crystal, system, theory, remark, change in s-orbital occupation in the atomic sphere relative to the same atom in the defect-free structure
low-density a-InGaZnO4 model with ρ = 4.75 g·cm⁻³, "In atom (with a share of the trapped electrons; neighbours O at 2.04, 2.10 and 2.10 Å; nearest metal Zn at 2.79 Å; 1.73 Å from the defect) at an O vacancy (charge 0; the missing O was bonded to 2 In and 1 Ga; nearest metals In at 1.7 Å, Ga at 1.7 Å, In at 1.8 Å, Zn at 3.4 Å and In at 3.8 Å)", DFT-r2SCAN, a learned potential made the glass, 0.07